DFT results

formula & space group & method & remark & result \\
\hline
HgCd$_5$Te$_6$ & P3m1, No. 156 & r2SCAN+D4 & - & directionally averaged hole effective mass (harmonic mean) 0.188 m₀ \\
CrWVTa$_3$ & Imm2, No. 44 & DFT (PBEsol) & - & cell volume per atom 15.5 A^3/atom \\
AuTa & Cmcm, No. 63 & r2SCAN+rVV10 & - & cell volume per atom 17.2 A^3/atom \\
Sb$_2$S$_2$Se & R3m, No. 160 & PBEsol+D3(BJ) & doubtful & directionally averaged hole effective mass (harmonic mean) 0.130 m₀ \\